First-principles data

DFT (r2SCAN) gives Zr₆RuIn in R-3 a mean Bader charge (Zr) of 0.65 e, a mean Bader charge (Ru) of -2.52 e and a mean Bader charge (In) of -1.41 e.
DFT (r2SCAN) predicts that Y₃Ru₂Ga in P4/mmm has a mean Bader charge (Y) of 1.52 e, a mean Bader charge (Ru) of -1.67 e and a mean Bader charge (Ga) of -1.20 e.
r2SCAN+rVV10 predicts that AuGeF₆ in P-1 has a mean Bader charge (Au) of 1.31 e, a mean Bader charge (Ge) of 2.79 e and a mean Bader charge (F) of -0.68 e.
r2SCAN+rVV10 predicts that TiH2Se2 in C2/m has a mean Bader charge (Ti) of 1.71 e, a mean Bader charge (H) of 0.00 e and a mean Bader charge (Se) of -0.85 e.